Simulation summary

r²SCAN gives Mo₂CoPt (Pmm2) a Mo–Co nearest-neighbor distance of 2.67 angstrom and a Mo–Pt nearest-neighbor distance of 2.70 angstrom. r²SCAN predicts that ordered GeTe₀.₅S₀.₅ (P2₁/m) has an electron band mass of 0.34 mₑ. r2SCAN with spin–orbit coupling gives LiAc(CN₂)₂ (P2₁/m) an energy separation of the spin-split valence bands of 0.00 meV, a valence-band spin-splitting strength α_v of 0.00 eV Å, a magnitude of the conduction-band spin splitting of 0.00 meV and a k-linear conduction-band spin-splitting coefficient of 0.00 eV Å. r2SCAN+U predicts that Ra₂FeThO₆ (Fm3̄m) has a Fe–O nearest-neighbor distance of 2.00 angstrom, a Th–O nearest-neighbor distance of 2.28 angstrom and a Ra–O nearest-neighbor distance of 3.03 angstrom.